Within r2SCAN meta-GGA, Y3Pd7P4 (space group C2/m) is found to have an absorptive part of the interband relative permittivity at 3 eV of 12 and an absorptive part of the interband relative permittivity at 5 eV of 7.0.
Within r2SCAN meta-GGA, Sr2Pd3Ga4Si (space group P-4m2) is found to have an absorptive part of the interband relative permittivity at 3 eV of 6.1 and an absorptive part of the interband relative permittivity at 5 eV of 5.1.
LaFeSi2 (space group R-3m) was studied in r2SCAN meta-GGA, where its absorptive part of the interband relative permittivity at 3 eV equals 9.9 and its absorptive part of the interband relative permittivity at 5 eV equals 11.
Within r²SCAN+rVV10, BaN (space group C2/m) is found to have an absorptive part of the interband relative permittivity at 0.5 eV of 25, an absorptive part of the interband relative permittivity at 0.75 eV of 11, an absorptive part of the interband relative permittivity at 1 eV of 6.9, an absorptive part of the interband relative permittivity at 1.25 eV of 4.3, an absorptive part of the interband relative permittivity at 1.5 eV of 3.2 and an absorptive part of the interband relative permittivity at 2 eV of 3.1.
Zr5AgPb3 (space group P63/mcm) was studied in r2SCAN meta-GGA, where its absorptive part of the interband relative permittivity at 3 eV equals 14 and its absorptive part of the interband relative permittivity at 5 eV equals 13.
Sr8Cu3In4N5 (space group Immm) was studied in r2SCAN meta-GGA, where its absorptive part of the interband relative permittivity at 3 eV equals 13 and its absorptive part of the interband relative permittivity at 5 eV equals 3.7.
Within r2SCAN meta-GGA, Sc5SbSe4 (space group Immm) is found to have an absorptive part of the interband relative permittivity at 3 eV of 6.0 and an absorptive part of the interband relative permittivity at 5 eV of 7.7.
Within r2SCAN meta-GGA, Y4GaC2S (space group P-6m2) is found to have an absorptive part of the interband relative permittivity at 3 eV of 5.1 and an absorptive part of the interband relative permittivity at 5 eV of 7.6.
CuAu4Zn5 (space group P4/mmm) was studied in r2SCAN meta-GGA, where its absorptive part of the interband relative permittivity at 0.5 eV equals 83, its absorptive part of the interband relative permittivity at 0.75 eV equals 33, its absorptive part of the interband relative permittivity at 1 eV equals 13, its absorptive part of the interband relative permittivity at 1.25 eV equals 7.3, its absorptive part of the interband relative permittivity at 1.5 eV equals 5.3 and its absorptive part of the interband relative permittivity at 2 eV equals 8.1.
SrSnBi2 (space group P4/mmm) was studied in r²SCAN+rVV10, where its absorptive part of the interband relative permittivity at 3 eV equals 6.6 and its absorptive part of the interband relative permittivity at 5 eV equals 5.4.
Within r2SCAN meta-GGA, Ni8AlGe2 (space group C2/m) is found to have an absorptive part of the interband relative permittivity at 3 eV of 9.2 and an absorptive part of the interband relative permittivity at 5 eV of 8.9.
Within r2SCAN meta-GGA, Sr2Pd6Ge (space group C2/m) is found to have an absorptive part of the interband relative permittivity at 0.5 eV of 58, an absorptive part of the interband relative permittivity at 0.75 eV of 55, an absorptive part of the interband relative permittivity at 1 eV of 34, an absorptive part of the interband relative permittivity at 1.25 eV of 29, an absorptive part of the interband relative permittivity at 1.5 eV of 21 and an absorptive part of the interband relative permittivity at 2 eV of 15.